Simulation summary

1. N48 Ru1 W23 [#21]: r2SCAN maximum local magnetic moment 0.50 Bohr magnetons, magnetization 0.00 T, energy of the lowest non-ferromagnetic order relative to the ferromagnetic state -27 meV per magnetic atom
2. MnCo2Ga4 [P4/mmm], (111) surface: r2SCAN specific surface energy 1.5 J/m²
3. Ga1 Mg4 Pd1 [#97], (332) face: r2SCAN vacuum work function 3.9 eV
4. Heusler ScPd2Ga: r2SCAN shear elastic modulus 36 GPa, Young's modulus of elasticity 101 GPa
5. Be1 O4 Zn3 [#121]: r2SCAN density ρ 5.42 g/cc, energy relative to competing phases 39 meV/atom, cohesive energy (E_coh) 4.38 eV/atom
6. La1 Na1 Nb1 O6 Sc1 [#12]: HSE06 mean atomic volume 13 Å³/atom
7. Hf2Mn12P7 [P-6]: r2SCAN (remark: the magnetic order is undecided) maximum local magnetic moment 3.49 Bohr magnetons, magnetization 0.00 T, absolute DOS spin polarization at EF 0.00 %, energy of the lowest non-ferromagnetic order relative to the ferromagnetic state -36 meV per magnetic atom
8. As1 La1 Te1 [#62]: derived from HSE06, and from the study of doping limits (r²SCAN, against HSE06's band edges) energy span from the hole-doping limit to the electron-doping limit 1.53 eV